Meep, on r²SCAN run on Nb5SiBi2 (I4/mcm, No. 140), gap: HSE06 finished: reticle-induced offset in best focus between two pitches = 6.6 nm, dense L/S contrast of the mask = 93.8 %
Meep, on r²SCAN run on PdFeP (P-62m, No. 189), gap: HSE06 finished: reticle-induced offset in best focus between two pitches = 5.3 nm, dense L/S contrast of the mask = 97.7 %
Meep, on r²SCAN run on SrRhAl4Si2 (P4/mmm), gap: HSE06 finished: reticle-induced offset in best focus between two pitches = 13.2 nm, dense L/S contrast of the mask = 92.1 %
Meep, on r²SCAN run on SnIrTh (P-62m, No. 189), gap: HSE06 finished: reticle-induced offset in best focus between two pitches = 8.9 nm, dense L/S contrast of the mask = 92.4 %
Meep, on r²SCAN run on Fe2WB2 (P4/mbm, No. 127), gap: HSE06 finished: reticle-induced offset in best focus between two pitches = 5.5 nm, dense L/S contrast of the mask = 96.3 %
Meep, on r²SCAN run on Al15Co17 (Fm-3m, No. 225), gap: HSE06 finished: reticle-induced offset in best focus between two pitches = 5.1 nm, dense L/S contrast of the mask = 97.6 %
Meep, on r²SCAN run on AlYGe (Cmcm, No. 63), gap: HSE06 finished: reticle-induced offset in best focus between two pitches = 11.9 nm, dense L/S contrast of the mask = 91.7 %
Meep, on r²SCAN with the gap of HSE06 run on TaFe7O12 (P1, No. 1), gap: HSE06 finished: reticle-induced offset in best focus between two pitches = 7.8 nm, dense L/S contrast of the mask = 99.8 %
Meep, on r²SCAN+rVV10 with the gap of HSE06 run on IrTe3 (P21/c), gap: HSE06 finished: reticle-induced offset in best focus between two pitches = 7.2 nm, dense L/S contrast of the mask = 95.2 %
Meep, on r²SCAN run on La2Pd11Ga3Th4O10 (Cmcm), gap: HSE06 finished: reticle-induced offset in best focus between two pitches = 10.4 nm, dense L/S contrast of the mask = 100 %
Meep, on r²SCAN+D4 run on MoW2B3 (Cmcm, No. 63), gap: HSE06 finished: reticle-induced offset in best focus between two pitches = 5.9 nm, dense L/S contrast of the mask = 93.6 %
an index that was given by hand run on SnInTa6 (Pm-3, No. 200), gap: HSE06 (remark: with an index that was given by hand) finished: reticle-induced offset in best focus between two pitches = 17.2 nm, thickness needed to block 193 nm light to OD 3 = 53 nm, dense L/S contrast of the mask = 93.1 %, refractive index n of the film at 193 nm = 0.60, film k at 193 nm = 2.19
Meep, on r²SCAN+rVV10 run on YPt2CdBi2 (I-42d), gap: HSE06 finished: reticle-induced offset in best focus between two pitches = 8.7 nm, dense L/S contrast of the mask = 93.3 %
an index that was given by hand run on In4AgRh3 (P4/mmm, No. 123), gap: HSE06 (remark: with an index that was given by hand) finished: reticle-induced offset in best focus between two pitches = 14.1 nm, thickness needed to block 193 nm light to OD 3 = 57 nm, dense L/S contrast of the mask = 92.7 %, refractive index n of the film at 193 nm = 0.95, film k at 193 nm = 2.00
Meep, on r²SCAN run on Bi3Rh3O11 (Pn-3), gap: HSE06 finished: reticle-induced offset in best focus between two pitches = 5.6 nm, dense L/S contrast of the mask = 97.3 %
Meep, on r²SCAN run on Bi2PtHf5 (I4/mcm, No. 140), gap: HSE06 finished: reticle-induced offset in best focus between two pitches = 6.4 nm, dense L/S contrast of the mask = 94.2 %
Meep, on r²SCAN with the gap of HSE06 run on CaAl2C2 (P-3m1), gap: HSE06 finished: reticle-induced offset in best focus between two pitches = 12.0 nm, dense L/S contrast of the mask = 99.7 %
Meep, on r²SCAN+rVV10 with the gap of HSE06 run on Ag3PS4 (Pmn21, No. 31), gap: HSE06 finished: reticle-induced offset in best focus between two pitches = 9.0 nm, dense L/S contrast of the mask = 99.8 %
an index that was given by hand run on CaF2-type CoSi2, gap: HSE06 (remark: with an index that was given by hand) finished: reticle-induced offset in best focus between two pitches = 12.9 nm, thickness needed to block 193 nm light to OD 3 = 36 nm, dense L/S contrast of the mask = 90.6 %, refractive index n of the film at 193 nm = 1.11, film k at 193 nm = 3.02
Meep, on PBEsol run on SnInPt4Ir2 (P4/mmm, No. 123), gap: HSE06 finished: reticle-induced offset in best focus between two pitches = 5.8 nm, dense L/S contrast of the mask = 97.7 %
an index that was given by hand run on WReB4 (P-6m2), gap: HSE06 (remark: with an index that was given by hand) finished: reticle-induced offset in best focus between two pitches = 5.6 nm, thickness needed to block 193 nm light to OD 3 = 44 nm, dense L/S contrast of the mask = 97.5 %, refractive index n of the film at 193 nm = 2.80, film k at 193 nm = 2.29
Meep, on PBEsol run on InIr6HfB (F-43m, No. 216), gap: HSE06 finished: reticle-induced offset in best focus between two pitches = 6.3 nm, dense L/S contrast of the mask = 95.3 %
Meep, on PBEsol run on CuHfSi (Pnma, No. 62), gap: HSE06 finished: reticle-induced offset in best focus between two pitches = 7.2 nm, dense L/S contrast of the mask = 93.9 %
Meep, on r²SCAN+rVV10 run on Ta5Se8 (P63/mmc, No. 194), gap: HSE06 finished: reticle-induced offset in best focus between two pitches = 5.0 nm, dense L/S contrast of the mask = 96.6 %